First-principles data

r2SCAN+rVV10//rev-vdW-DF2 run on surface reaction OH(ads) → H(ads) + O(ads) on Al-terminated Al₃Ti(110) (remark: not checked against measurements) finished: energy of reaction with all species adsorbed separately = -0.70 eV
optB88-vdW//r2SCAN+rVV10 run on bare Cu(111), reaction Hf(NMe2)4 → Hf(NMe2)3* + NMe2* (Hf(NMe2)4 = tetrakis(dimethylamido)hafnium) at a full inhibitor layer of 3-hexyne (bound by hexyne → C6H9* + ½ H2; 2.7 per nm²), less one molecule per cell,, 1.48 nm² cell (remark: not checked against measurements; the inhibitors move aside, over an unknown barrier) finished: energy change of reaction from isolated reactants to adsorbed products = 0.39 eV